| Formula | Case | Method | Remark | Result |
|---|---|---|---|---|
| monoclinic HfO₂ | substitutional As on the O site, 3-coordinate O site, mean O–Hf bond length 2.08 Å, spin-only moments 0 μB (charge +7) and 1 μB (charge +6) | DFT-HSE06 | it has rearranged away from the named sites; one charge is never the lowest (negative U); an unsure charge correction; the host also self-traps holes; such energies were too low in their lab check | vertical photoionisation energy for hole release from charge state +7 4.41 eV |
| H-terminated Si(111) (initially one H per surface Si) with 0.9 H atoms per nm² replaced by F | recoil ejection of F from the surface, T = 0 K, cell area A = 1.15 nm², outward recoil ⊥ surface, outermost F bound to 1 surface Si | r2SCAN molecular dynamics | this method missed its lab check on differences between elements' cohesive energies | energy threshold for recoil-induced ejection (E_thr) 6.50 eV; ratio of threshold recoil energy to frozen-atom removal energy 1.12 |
| amorphous In-Zn oxide (In:Zn = 1:1) | Zn atom (bonded to 4 O at 1.92 to 2.12 Å), defect-free, quenched sample 2 | r2SCAN with semicore states | such values missed their lab check; a learned potential made the glass | ⁶⁷Zn quadrupolar coupling constant C_Q 21.7 MHz |
| non-crystalline In–Ga–Zn oxide with [In]:[Ga]:[Zn] = 4:1:1 | O atom (neighbours Ga at 1.82 Å (which has 4 O), Ga at 1.87 Å (4 O), Zn at 2.05 Å (4 O); 3.23 Å from the defect) at an O vacancy holding one H (charge +1; as H on metal; the missing O was bonded to 1 In and 2 Ga; nearest metals Ga at 1.8 Å, In at 2.3 Å, Ga at 2.7 Å, In at 3.6 Å and In at 3.6 Å) | LAK on r2SCAN geometries | such values missed their lab check; a learned potential made the glass | ¹⁷O quadrupolar coupling constant C_Q 4.79 MHz; EFG asymmetry parameter η 0.48 |